Simulation summary

Within HSE06, the As-for-Si substitution at an undercoordinated Si site (three Si–N back bonds, one dangling bond) near the interface in SiO₂-capped Si₃N₄ (6.8 Å into the amorphous Si3N4 from interface 1) (remark: one site in one model; shallow levels aren't counted) is found to have a stable charge with the Fermi level at the VBM of amorphous Si3N4 of 2 e and a stable charge with the Fermi level at the CBM of amorphous Si3N4 of -2 e. near-interfacial V_N in an amorphous Al₂O₃/Si₃N₄ bilayer, both layers amorphous (1.2 Å into the amorphous Si3N4 from interface 2, at a site bonded to 3 Si) was studied in r2SCAN (remark: one site in one model; shallow levels aren't counted; the defect moves or rebonds away from this site), where its stable charge with the Fermi level at the VBM of amorphous Si3N4 equals 1 e and its stable charge with the Fermi level at the CBM of amorphous Si3N4 equals -1 e.